[RPA@r²SCAN] BC2V6 (space group R-3): mixing enthalpy with respect to P-3m1 CV2 and P-3m1 BV2 = -4.549 meV per atom